Simulation summary

formula	case	method	remark	result
chlorinated monoclinic HfO2(-111), with 2.3 terminal Cl and 6.9 bridging Cl per nm²	etch step *HfCl2 + HCl(g) → *HfCl2-Cl + H (on 1 O) (HCl splitting its H-Cl bond), at a site where one Hf atom starts bonded to O at 1.98, O at 2.03, O at 2.06, O at 2.17, O at 2.31, Cl at 2.42, Cl at 2.73 Å, 1.31 nm² cell	transition-state theory on RPBE//r²SCAN+rVV10	not checked against measurements; includes the strain of a crowded layer	log10 of the rate per empty site in s⁻¹ for gas-phase reactant at 1 Torr crossing the barrier at 25 °C -48.9; log10 of the rate per empty site in s⁻¹ for gas-phase reactant at 1 Torr crossing the barrier at 250 °C -27.0; log10 of the rate per empty site in s⁻¹ for gas-phase reactant at 1 Torr crossing the barrier at 600 °C -15.3
OH-terminated amorphous SiO2 (4.1 OH nm⁻²)	etch step (*O)2Si(OH)2 + H2O(g) → (*O)Si(OH)3 + *OH (H2O breaking the Si-O back bond, with a neighbouring group of the surface as the proton's relay; once the site has reacted with 1 H2O), scission of the 1.64 Å bond at the Si with starting Si-O bonds of 1.62, 1.63, 1.63 and 1.64 Å, in-plane cell area 1.45 nm²	transition-state theory on HSE06-D3(BJ)//r²SCAN+rVV10	r2SCAN+rVV10 missed its lab check on barriers; one patch of a glass that a learned potential made; one site of one small amorphous model; the surface is metastable, as it has a lower form	log10 reaction rate (s⁻¹ per free site, from gas, 1 Torr, 250 °C) -13.1; log10 reaction rate (s⁻¹ per free site, from gas, 1 Torr, 600 °C) -6.7; log10 of the rate constant in s⁻¹ for reaction from the adsorbed state at 25 °C -25.2; log10 of the rate constant in s⁻¹ for reaction from the adsorbed state at 250 °C -8.7; log10 of the rate constant in s⁻¹ for reaction from the adsorbed state at 600 °C 0.1
Si(111), with one CH3 on each top Si atom	etch step (*Si)3Si(CH3) + HF(g) → (*Si)2SiF(CH3) + *SiH (HF breaking the Si-Si back bond), 1.15 nm² cell	transition-state theory on HSE06-D3(BJ)//r²SCAN+rVV10	r2SCAN+rVV10 missed its lab check on barriers; a lower path may exist	log10 reaction rate (s⁻¹ per free site, from gas, 1 Torr, 25 °C) -37.6; log10 reaction rate (s⁻¹ per free site, from gas, 1 Torr, 250 °C) -20.3; log10 reaction rate (s⁻¹ per free site, from gas, 1 Torr, 600 °C) -11.0; log10 of the rate constant in s⁻¹ for reaction from the adsorbed state at 25 °C -30.7
2×1-reconstructed clean Si(001)	reaction PH3(g) → PH2* + H* (dissociative adsorption; PH2 goes to the Si atom and H to the P atom) at the two atoms of one dimer (bare Si and bare P), in-plane supercell area 2.36 nm²	transition-state theory on r²SCAN+rVV10	this method missed its lab check on barriers; a lower path may exist	base-10 logarithm of the per-site rate (s⁻¹, per free site) of barrier crossing from the gas at 1 Torr and 400 °C 3.0; base-10 logarithm of the per-site rate (s⁻¹, per free site) of barrier crossing from the gas at 1 Torr and 600 °C 2.9; base-10 logarithm of the per-site rate (s⁻¹, per free site) of barrier crossing from the gas at 1 Torr and 800 °C 2.9; base-10 logarithm of the per-site rate (s⁻¹, per free site) of barrier crossing from the gas at 1 Torr and 1000 °C 2.9
Si0.5Ge0.5(100)-(2×1) with one H per dimer atom	etch step (*Ge)2(*GeH)SiH + H2O(g) → (*Ge)2SiH(OH) + *GeH2 (H2O breaking the Si-Ge dimer bond), site with one Si atom initially bonded to one H (1.49 Å) and three Ge (2.38, 2.39, 2.44 Å), 1.22 nm² surface cell	transition-state theory on rev-vdW-DF2//r²SCAN+rVV10	r2SCAN+rVV10 missed its lab check on barriers; one random arrangement of the alloy	log10 of the rate per empty site in s⁻¹ for gas-phase reactant at 1 Torr crossing the barrier at 25 °C -13.1; log10 of the rate per empty site in s⁻¹ for gas-phase reactant at 1 Torr crossing the barrier at 250 °C -6.3; log10 of the rate per empty site in s⁻¹ for gas-phase reactant at 1 Torr crossing the barrier at 600 °C -2.6; log10 of the rate constant (s⁻¹) from the adsorbed state at 25 °C -5.7
WO3(001) (monoclinic phase, bare surface)	etch step NF3(g) → 2 F (each on 1 W) + NF (on 1 O) (NF3 breaking its N-F bond), 1.08 nm² slab cell	transition-state theory on HSE06-D3(BJ)//r²SCAN+rVV10	not checked against measurements	log10 of the rate per empty site in s⁻¹ for gas-phase reactant at 1 Torr crossing the barrier at 25 °C -18.4; log10 of the rate per empty site in s⁻¹ for gas-phase reactant at 1 Torr crossing the barrier at 250 °C -10.0; log10 of the rate per empty site in s⁻¹ for gas-phase reactant at 1 Torr crossing the barrier at 600 °C -5.3; log10 of the rate constant (s⁻¹) from the adsorbed state at 25 °C -11.9; log10 of the rate constant (s⁻¹) from the adsorbed state at 250 °C -1.5; log10 of the rate constant (s⁻¹) from the adsorbed state at 600 °C 4.1
4H-SiC(0001) with all surface Si atoms passivated by one OH each	etch step (*C)3Si(OH) + HCl(g) → (*C)2SiCl(OH) + *CH (HCl breaking the Si-C back bond), A_cell = 0.98 nm²	transition-state theory on HSE06-D3(BJ)//r²SCAN+rVV10	r2SCAN+rVV10 missed its lab check on barriers; on the hexagonally stacked one of this polytype's two terraces	log10 reaction rate (s⁻¹ per free site, from gas, 1 Torr, 25 °C) -59.2; log10 reaction rate (s⁻¹ per free site, from gas, 1 Torr, 250 °C) -32.9; log10 reaction rate (s⁻¹ per free site, from gas, 1 Torr, 600 °C) -18.9; log10 of the rate constant in s⁻¹ for reaction from the adsorbed state at 25 °C -54.4; log10 of the rate constant in s⁻¹ for reaction from the adsorbed state at 250 °C -26.1; log10 of the rate constant in s⁻¹ for reaction from the adsorbed state at 600 °C -11.0
otherwise H-covered diamond(001)-2×1	reaction C2H4(g) → C2H4* (addition to dangling bonds; one C atom bonds to the bare site) at a bare C atom, a neighbouring C bears H, 1.01 nm² cell	transition-state theory on r²SCAN+rVV10	this method missed its lab check on barriers	base-10 logarithm of the per-site rate (s⁻¹, per free site) of barrier crossing from the gas at 1 Torr and 700 °C 2.5; base-10 logarithm of the per-site rate (s⁻¹, per free site) of barrier crossing from the gas at 1 Torr and 900 °C 2.6; base-10 logarithm of the per-site rate (s⁻¹, per free site) of barrier crossing from the gas at 1 Torr and 1100 °C 2.7
β-Si3N4(0001) with 6.0 NH2 and 6.0 NH per nm²	reaction N-HfCl3* + NH3 → N-HfCl2(NH2)* + HCl (co-reactant's ligand exchange; following N-H* + HfCl4 → N-HfCl3* + HCl; the grafted Hf is bonded to one N and three NH2 of the surface), 1.50 nm² cell	transition-state theory on HSE06-D3(BJ)//r²SCAN+rVV10	r2SCAN+rVV10 missed its lab check on barriers; the products lie above the transition state	base-10 logarithm of the per-site rate (s⁻¹, per free site) of barrier crossing from the gas at 1 Torr and 100 °C -11.5; base-10 logarithm of the per-site rate (s⁻¹, per free site) of barrier crossing from the gas at 1 Torr and 200 °C -8.6; base-10 logarithm of the per-site rate (s⁻¹, per free site) of barrier crossing from the gas at 1 Torr and 300 °C -6.8; base-10 logarithm of the per-site rate (s⁻¹, per free site) of barrier crossing from the gas at 1 Torr and 400 °C -5.4; log10 of the rate constant in s⁻¹ from the adsorbed state at 100 °C -8.6; log10 of the rate constant in s⁻¹ from the adsorbed state at 200 °C -4.3
otherwise H-terminated Ge(001)-(2×1)	reaction PH3(g) → PH2* + H* (dissociative adsorption; PH2 goes to the Ge atom and H to the Sn atom) at the two atoms of one dimer (bare Ge and bare Sn), in-plane supercell area 2.56 nm²	transition-state theory on RPBE//r²SCAN+rVV10	r2SCAN+rVV10 missed its lab check on barriers	base-10 logarithm of the per-site rate (s⁻¹, per free site) of barrier crossing from the gas at 1 Torr and 300 °C -3.1; base-10 logarithm of the per-site rate (s⁻¹, per free site) of barrier crossing from the gas at 1 Torr and 400 °C -2.3; base-10 logarithm of the per-site rate (s⁻¹, per free site) of barrier crossing from the gas at 1 Torr and 500 °C -1.7; log10 of the rate constant in s⁻¹ from the adsorbed state at 300 °C 4.2; log10 of the rate constant in s⁻¹ from the adsorbed state at 400 °C 5.4; log10 of the rate constant in s⁻¹ from the adsorbed state at 500 °C 6.3
otherwise Cl-terminated Ge(001)-(2×1)	reaction AsH3(g) → AsH2* + H* (dissociative adsorption) at the two atoms of one dimer (bare Ge and bare Ge), in-plane supercell area 2.56 nm²	transition-state theory on HSE06-D3(BJ)//r²SCAN+rVV10 with a ωB97M-V cluster correction	r2SCAN+rVV10 missed its lab check on barriers	base-10 logarithm of the per-site rate (s⁻¹, per free site) of barrier crossing from the gas at 1 Torr and 400 °C 3.0; base-10 logarithm of the per-site rate (s⁻¹, per free site) of barrier crossing from the gas at 1 Torr and 500 °C 2.9; log10 of the rate constant in s⁻¹ from the adsorbed state at 300 °C 2.7; log10 of the rate constant in s⁻¹ from the adsorbed state at 400 °C 4.2; log10 of the rate constant in s⁻¹ from the adsorbed state at 500 °C 5.3
fluorinated α-Al2O3(0001), with 15.3 bridging F per nm²	etch step *AlF3 + HCl(g) → *AlF3-Cl + H (on 1 O) (HCl splitting its H-Cl bond), 1.37 nm² slab cell	transition-state theory on HSE06-D3(BJ)//r²SCAN+rVV10	not checked against measurements; a lower path may exist; a surface atom is also pulled from its site	log10 of the rate per empty site in s⁻¹ for gas-phase reactant at 1 Torr crossing the barrier at 25 °C -72.0; log10 of the rate per empty site in s⁻¹ for gas-phase reactant at 1 Torr crossing the barrier at 250 °C -39.9; log10 of the rate per empty site in s⁻¹ for gas-phase reactant at 1 Torr crossing the barrier at 600 °C -22.7; log10 of the rate constant (s⁻¹) from the adsorbed state at 25 °C -66.1; log10 of the rate constant (s⁻¹) from the adsorbed state at 250 °C -33.0
clean (100) surface of ZrN	etch step *NH + HBr(g) → Br (on 1 Zr) + *NH-H (HBr splitting its H-Br bond; once the site has reacted with 1 HBr), 1.36 nm² slab cell	transition-state theory on RPBE//r²SCAN+rVV10	not checked against measurements; a barrierless path may exist; its electronic state is in doubt	log10 of the rate per empty site in s⁻¹ for gas-phase reactant at 1 Torr crossing the barrier at 600 °C 1.8; log10 of the rate constant (s⁻¹) from the adsorbed state at 25 °C 5.2; log10 of the rate constant (s⁻¹) from the adsorbed state at 250 °C 8.6; log10 of the rate constant (s⁻¹) from the adsorbed state at 600 °C 10.4
adsorbate-free Si(001)-(2×1) with one As atom immediately below the reaction site	reaction PH3(g) → PH2* + H* (dissociative adsorption) at the two atoms of one dimer (bare Si and bare Si), in-plane supercell area 2.36 nm²	transition-state theory on RPBE//r²SCAN+rVV10	r2SCAN+rVV10 missed its lab check on barriers	base-10 logarithm of the per-site rate (s⁻¹, per free site) of barrier crossing from the gas at 1 Torr and 400 °C 1.3; base-10 logarithm of the per-site rate (s⁻¹, per free site) of barrier crossing from the gas at 1 Torr and 600 °C 1.5; base-10 logarithm of the per-site rate (s⁻¹, per free site) of barrier crossing from the gas at 1 Torr and 800 °C 1.7; base-10 logarithm of the per-site rate (s⁻¹, per free site) of barrier crossing from the gas at 1 Torr and 1000 °C 1.9; log10 of the rate constant in s⁻¹ from the adsorbed state at 400 °C 7.7; log10 of the rate constant in s⁻¹ from the adsorbed state at 600 °C 8.8
amorphous Ta2O5 surface with an OH density of 4.7 nm⁻²	reaction O-Hf(C5H5)(NMe2)2* + H2O → O-Hf(C5H5)(NMe2)(OH)* + HNMe2 (co-reactant's ligand exchange; following O-H* + HfCp(NMe2)3 → O-Hf(C5H5)(NMe2)2* + HNMe2; the grafted Hf is bonded to one O of the surface), in-plane supercell area 1.27 nm²	transition-state theory on RPBE//r²SCAN+rVV10	r2SCAN+rVV10 missed its lab check on barriers; a higher saddle may lie on the way; a lower path may exist; one patch of a glass that a learned potential made; the barrier may be largely the molecule's release from another site; the products lie above the transition state	base-10 logarithm of the per-site rate (s⁻¹, per free site) of barrier crossing from the gas at 1 Torr and 100 °C -4.7; base-10 logarithm of the per-site rate (s⁻¹, per free site) of barrier crossing from the gas at 1 Torr and 200 °C -3.4; base-10 logarithm of the per-site rate (s⁻¹, per free site) of barrier crossing from the gas at 1 Torr and 300 °C -2.5; base-10 logarithm of the per-site rate (s⁻¹, per free site) of barrier crossing from the gas at 1 Torr and 400 °C -1.9
otherwise clean GaN(10-10) under −3.0% in-plane strain	reaction NH3(g) + CH3* → NH2* + CH4(g) (exchange with a surface group; the molecule's H atom bonds to the surface group's C atom, and the rest of the molecule stays on the surface) at a surface Ga atom, with an H-terminated N neighbour, 1.24 nm² supercell	transition-state theory on ωB97M-V//r²SCAN+rVV10	not checked against measurements	base-10 logarithm of the per-site rate (s⁻¹, per free site) of barrier crossing from the gas at 1 Torr and 700 °C 2.0; base-10 logarithm of the per-site rate (s⁻¹, per free site) of barrier crossing from the gas at 1 Torr and 900 °C 2.0; base-10 logarithm of the per-site rate (s⁻¹, per free site) of barrier crossing from the gas at 1 Torr and 1100 °C 2.1; log10 of the rate constant in s⁻¹ from the adsorbed state at 700 °C 4.6; log10 of the rate constant in s⁻¹ from the adsorbed state at 900 °C 6.1; log10 of the rate constant in s⁻¹ from the adsorbed state at 1100 °C 7.2